Computed values

Compound & Space group & System & Functional & Remark & Result \\
\hline
orthorhombic MgSiN2 & Pna21 & +0.8% biaxial strain in the (001) plane & PET-OMAD-S (machine-learned potential) & - & E_strain 1.622 meV per atom; average in-plane stress (tensile positive) 2.994 GPa \\
K2NiF4-type C2S & - & +2.4% strain along [110], no Poisson relaxation & DFT-PBEsol & - & E_strain 5.830 meV per atom; stress along the uniaxial loading direction (positive for tension) 7.172 GPa \\
CsRbOsO₂F₄ & Cm & -3% biaxial strain parallel to (001) & DFT-r2SCAN & - & E_strain 5.638 meV per atom; average in-plane stress (tensile positive) -1.721 GPa \\
Au₂HgSiS₃Te & Cm & +2.25% equibiaxial strain in (001), other strain components zero & DFT-r2SCAN & - & E_strain 4.176 meV per atom; average in-plane stress (tensile positive) 1.067 GPa \\
famatinite (Cu₃SbS₄) & - & under uniaxial strain of -2% in the [100] direction & DFT-HSE06 & - & E_strain 1.230 meV per atom; stress along the uniaxial loading direction (positive for tension) -0.983 GPa \\
gallium monochloride & Cmcm & under uniaxial strain of -0.8% in the [001] direction & PET-OMat-S+D3(BJ) (machine-learned potential) & doubtful: it relaxed to a cell whose proportions differ from the given one's by over 8% & E_strain 0.332 meV per atom; stress along the uniaxial loading direction (positive for tension) -0.442 GPa \\
γ′-TaCo₃ & - & +0.75% biaxial strain parallel to (001) & EAM (force field) & - & E_strain 0.964 meV per atom; average in-plane stress (tensile positive) 1.644 GPa \\
tetragonal zirconium dioxide & - & under uniaxial strain of +1% in the [001] direction & PET-MAD-S 1.6+D3(BJ) (machine-learned potential) & - & E_strain 1.004 meV per atom; stress along the uniaxial loading direction (positive for tension) 2.809 GPa \\
K4HClBr2 & P2/m & +2.25% biaxial strain in the (001) plane, other dimensions held & DFT-PBEsol & - & E_strain 3.241 meV per atom; average in-plane stress (tensile positive) 0.706 GPa \\
MgCd₅S₆ & Cm & -3.6% equibiaxial strain in (010), other strain components zero & r2SCAN+rVV10 & - & E_strain 29.41 meV per atom; average in-plane stress (tensile positive) -5.686 GPa \\
IrRhZnGa & F4̄3m & -1.5% biaxial strain parallel to (110) & MACE-MPA-0 (machine-learned potential) & - & E_strain 7.073 meV per atom; average in-plane stress (tensile positive) -5.673 GPa \\
Al3GaSb2Bi2 & Fmm2 & -1% uniaxial strain along [010] & DFT-r2SCAN & - & E_strain 0.755 meV per atom; stress along the uniaxial loading direction (positive for tension) -0.793 GPa \\
In₃GaTeS₃ & Pm & +1.5% equibiaxial strain in (001), other strain components zero & DFT (LDA) & doubtful: it relaxed to a cell whose proportions differ from the given one's by over 8% & E_strain 2.445 meV per atom; average in-plane stress (tensile positive) 1.168 GPa \\
Ag2SiS3 & Cc & -2% uniaxial strain along [010] & MS0 & - & E_strain 1.617 meV per atom; stress along the uniaxial loading direction (positive for tension) -1.142 GPa \\
TiIrZnAl & F4̄3m & under uniaxial strain of -3% in the [111] direction & DFT-r2SCAN & - & E_strain 13.73 meV per atom; stress along the uniaxial loading direction (positive for tension) -10.45 GPa \\
GaAlNP & P3m1 & under uniaxial strain of +4.5% in the [0001] direction & DFT-r2SCAN & - & E_strain 23.02 meV per atom; stress along the uniaxial loading direction (positive for tension) 10.76 GPa \\
LaAg₂Al₂ & I4/mmm & under uniaxial strain of +3% in the [110] direction & MACE-MPA-0 (machine-learned potential) & - & E_strain 3.748 meV per atom; stress along the uniaxial loading direction (positive for tension) 1.801 GPa \\
8H-zinc sulphide & - & -2.4% biaxial strain parallel to (101̄0) & Stillinger-Weber (force field) & - & E_strain 8.574 meV per atom; average in-plane stress (tensile positive) -3.220 GPa \\
open-framework Si (Si24) & Cmcm & +3.38% shear strain between [010] and [001] & DFT (LDA) & - & E_strain 2.555 meV per atom; shear stress σ_s 1.141 GPa \\
Mg₃ZnTe₄ & P4̄3m & +4.5% biaxial strain parallel to (111) & WC & - & E_strain 25.66 meV per atom; average in-plane stress (tensile positive) 2.725 GPa \\
Al₃NPAs & P3m1 & +0.5% biaxial strain parallel to (112̄0) & PET-OMAD-S (machine-learned potential) & - & E_strain 0.444 meV per atom; average in-plane stress (tensile positive) 0.793 GPa \\
CuNbO₃ & C2/m & +3% equibiaxial strain in (100), other strain components zero & DFT-PBEsol & - & E_strain 14.81 meV per atom; average in-plane stress (tensile positive) 5.819 GPa \\
RbKCaH4 & I4mm & +3.6% shear strain between [001] and [100] & DFT (LDA) & - & E_strain 0.786 meV per atom; shear stress σ_s 0.387 GPa \\
CaCd₂Zn₂Te₅ & R3m & under uniaxial strain of -1.5% in the [0001] direction & DFT-r2SCAN & - & E_strain 1.412 meV per atom; stress along the uniaxial loading direction (positive for tension) -0.877 GPa \\